Calculated properties

La3Pd4Ge4 [C2/m, monoclinic], Si_Ge (5-fold site), substituted fraction x = 1/12 by HSE (remark: doubtful: it includes the strain energy of another functional's geometry) → substitution energy -0.17 eV
Sr6ZnIn [C2/m, monoclinic], Hf_Sr (12-fold site), substituted fraction x = 1/24 by HSE → substitution energy 3.22 eV
BaGe7P12 [R-3, rhombohedral], Sn_Ge (6-fold site), substituted fraction x = 1/14 by mBEEF (remark: doubtful: it includes the strain energy of another functional's geometry) → substitution energy -0.33 eV
Sn4Ge3Si5 [Pm, monoclinic], Mg_Sn (next to 2 Si and 2 Sn), substituted fraction x = 1/8 by PET-OMat-S (machine-learned potential) → substitution energy 0.51 eV
Mg2AuAg [Fm-3m, cubic], Ca_Mg, substituted fraction x = 1/16 by GGA-PBEsol → substitution energy 0.19 eV
UAuSb2 [P4/nmm, tetragonal], In_Sb (8-fold site), substituted fraction x = 1/16 by MACE-MPA-0 (machine-learned potential) → substitution energy 0.67 eV
Ir4Zn3Si [I4/mmm, tetragonal], In_Zn (14-fold site), substituted fraction x = 1/12 by MACE-MPA-0 (machine-learned potential) → substitution energy 0.60 eV
GeAs2Te4 [R-3m], Sc substituting for Te (3-fold site), 1 in 16 by SOGGA (remark: doubtful: it includes the strain energy of another functional's geometry) → substitution energy -1.01 eV